{"compound": "trigonal ZrSiC2", "space_group": "P3m1", "method": "RPBE", "volume [Å³ per atom]": 13.7}